First-principles data

Q: What does r²SCAN give for Co2FeTi (P4/mmm, tetragonal)?
A: The mean imaginary part of the interband dielectric function from 800 to 2500 nm is 25.

Q: What does r²SCAN give for CuCaBaGeSi2 (Fmmm, orthorhombic)?
A: The mean imaginary part of the interband dielectric function from 800 to 2500 nm is 12.

Q: What does r²SCAN give for Al2Au4Ag5 (P2/m, monoclinic)?
A: The mean imaginary part of the interband dielectric function from 800 to 2500 nm is 47.

Q: What does r²SCAN give for V6YGe6 (Immm, orthorhombic)?
A: The mean imaginary part of the interband dielectric function from 800 to 2500 nm is 41.

Task: estimate the r²SCAN result for Sn4Zr3Sb2 (C2, monoclinic).
Answer: mean imaginary part of the interband dielectric function from 800 to 2500 nm 41

Q: What does r²SCAN give for In5Zr4Sc (P4/mmm, tetragonal)?
A: The mean imaginary part of the interband dielectric function from 800 to 2500 nm is 20.

Q: What does r²SCAN give for ZnIr2La2 (C2/c, monoclinic)?
A: The mean imaginary part of the interband dielectric function from 800 to 2500 nm is 34.

Q: What does r²SCAN give for CuNdSb2 (P4/nmm, tetragonal)?
A: The mean imaginary part of the interband dielectric function from 800 to 2500 nm is 18.

Q: What does r²SCAN give for Zr6BP2 (P-62m, hexagonal)?
A: The mean imaginary part of the interband dielectric function from 800 to 2500 nm is 32.

Q: What does r²SCAN+rVV10 give for Sn3SbAs2 (Fmm2)?
A: The mean imaginary part of the interband dielectric function from 800 to 2500 nm is 16.

Q: What does r²SCAN give for Zn2Ru2Y2C (C2/m, monoclinic)?
A: The mean imaginary part of the interband dielectric function from 800 to 2500 nm is 33.

Task: estimate the r²SCAN result for MnRu2Ge (P4/mmm, tetragonal).
Answer: mean imaginary part of the interband dielectric function from 800 to 2500 nm 31

Q: What does r²SCAN give for Ag2BaAs2 (I4/mmm, tetragonal)?
A: The mean imaginary part of the interband dielectric function from 800 to 2500 nm is 15.

Task: estimate the r²SCAN result for W3Ta4Ti2 (P-3m1, trigonal).
Answer: mean imaginary part of the interband dielectric function from 800 to 2500 nm 52

Task: estimate the r²SCAN result for Au3Cu2Ba (P6/mmm, hexagonal).
Answer: mean imaginary part of the interband dielectric function from 800 to 2500 nm 35

Q: What does r²SCAN give for AlV5C2 (Immm, orthorhombic)?
A: The mean imaginary part of the interband dielectric function from 800 to 2500 nm is 43.

Task: estimate the r²SCAN+rVV10 result for BiInY (I4/mmm, tetragonal).
Answer: mean imaginary part of the interband dielectric function from 800 to 2500 nm 33

Q: What does r²SCAN give for SrMg2Sn (P4/nmm)?
A: The mean imaginary part of the interband dielectric function from 800 to 2500 nm is 13.

Q: What does r²SCAN give for Au8Sc (I4/mmm, tetragonal)?
A: The mean imaginary part of the interband dielectric function from 800 to 2500 nm is 47.

Q: What does r²SCAN give for TaMoB3 (Cmcm)?
A: The mean imaginary part of the interband dielectric function from 800 to 2500 nm is 55.

Task: estimate the r²SCAN result for Hf2Rh3Sn (P-3m1).
Answer: mean imaginary part of the interband dielectric function from 800 to 2500 nm 26

Q: What does r²SCAN give for Ga2CuCo (P4/mmm, tetragonal)?
A: The mean imaginary part of the interband dielectric function from 800 to 2500 nm is 28.

Q: What does r²SCAN give for GaRhMg (P-62m, hexagonal)?
A: The mean imaginary part of the interband dielectric function from 800 to 2500 nm is 43.

Q: What does r²SCAN give for AlTa3 (Cmcm, orthorhombic)?
A: The mean imaginary part of the interband dielectric function from 800 to 2500 nm is 47.

Q: What does r²SCAN give for VZrSi (I4/mmm, tetragonal)?
A: The mean imaginary part of the interband dielectric function from 800 to 2500 nm is 32.

Q: What does r²SCAN give for HfZrGe (P-62m)?
A: The mean imaginary part of the interband dielectric function from 800 to 2500 nm is 23.

Task: estimate the r²SCAN result for Pd7Cu4Au (P-3m1).
Answer: mean imaginary part of the interband dielectric function from 800 to 2500 nm 46

Task: estimate the r²SCAN result for Zr2MgScC (P4/mmm, tetragonal).
Answer: mean imaginary part of the interband dielectric function from 800 to 2500 nm 18

Q: What does r²SCAN give for Pd6LaSi6 (Ibam, orthorhombic)?
A: The mean imaginary part of the interband dielectric function from 800 to 2500 nm is 33.

Task: estimate the r²SCAN result for Zn2CuNi (P4/mmm, tetragonal).
Answer: mean imaginary part of the interband dielectric function from 800 to 2500 nm 9.6

Task: estimate the r²SCAN result for In3AgCa3Si2 (P-62m, hexagonal).
Answer: mean imaginary part of the interband dielectric function from 800 to 2500 nm 24

Task: estimate the r²SCAN result for Ni3Y2P4 (P-4m2, tetragonal).
Answer: mean imaginary part of the interband dielectric function from 800 to 2500 nm 24